Simulation summary

| compound | theory | remark | result |
|---|---|---|---|
| an adatom of F on free-standing monolayer WS2 (2H) under 4% biaxial tension | hybrid DFT (HSE06) | - | most stable charge with Fermi level in mid gap 0.00 e; highest stable charge 1 e; lowest stable charge -1 e |
| As_Ga in free-standing monolayer GaS | rev-vdW-DF2 | - | most stable charge with Fermi level in mid gap 0.00 e |
| Al_ads on the Se surface of free-standing monolayer 2H-WSSe (Janus) | rev-vdW-DF2 | - | most stable charge with Fermi level in mid gap 1 e |
| adatom of H on free-standing monolayer WSe2 (2H) under 2% biaxial compression | dielectric-dependent range-separated hybrid r2SCAN | - | most stable charge with Fermi level in mid gap 0.00 e; highest stable charge 1 e; lowest stable charge -1 e |
| single Al atom adsorbed on free-standing puckered SnS monolayer | dielectric-dependent range-separated hybrid r2SCAN | a further charge may be stable | most stable charge with Fermi level in mid gap 1 e; highest stable charge 2 e; lowest stable charge -1 e |